Calculated properties

LAK on r2SCAN geometries run on amorphous oxide of Ga and Zn in the atomic ratio 1:2, Zn atom (bonded to 4 O; 3.46 Å from the defect) at an O vacancy (charge +2; the missing O was bonded to 1 Ga and 2 Zn; nearest metals Zn at 1.8 Å, Ga at 1.9 Å, Zn at 2.2 Å, Ga at 3.1 Å and Zn at 3.4 Å) (remark: such values missed their lab check; a learned potential made the glass; includes a lasting rearrangement of the glass; the sign means little, as η is near 1) finished: C_Q(⁶⁷Zn) = -13.8 MHz
r2SCAN run on amorphous oxide of Ga and Zn in the atomic ratio 1:5, Zn atom (bonded to 4 O; 2.73 Å from the defect) at interstitial H (charge +1; as a hydroxyl; nearest metals Zn at 2.4 Å, Zn at 2.4 Å, Zn at 2.5 Å, Zn at 2.5 Å and Zn at 2.7 Å) (remark: such values missed their lab check; a learned potential made the glass) finished: C_Q(⁶⁷Zn) = 24.9 MHz, asymmetry parameter of the nuclear quadrupole interaction = 0.22
LAK on r2SCAN geometries run on amorphous oxide of In and Zn in the atomic ratio 1:2, Zn atom (bonded to 4 O; 2.75 Å from the defect) at an O vacancy holding two H (charge +2; as one H on metal and a hydroxyl; the missing O was bonded to 1 In and 3 Zn; nearest metals Zn at 1.7 Å, In at 1.9 Å, Zn at 2.2 Å, Zn at 2.7 Å and In at 3.3 Å) (remark: such values missed their lab check; a learned potential made the glass) finished: C_Q(⁶⁷Zn) = 25.5 MHz
LAK on r2SCAN geometries run on amorphous indium gallium zinc oxide with an atomic ratio of In:Ga:Zn = 2:1:3, Zn atom (bonded to 4 O; 2.83 Å from the defect) at an O vacancy (charge +2; the missing O was bonded to 3 In and 1 Zn; nearest metals In at 2.2 Å, Zn at 2.4 Å, In at 2.4 Å, In at 2.5 Å and Zn at 2.8 Å) (remark: such values missed their lab check; a learned potential made the glass) finished: C_Q(⁶⁷Zn) = 22.2 MHz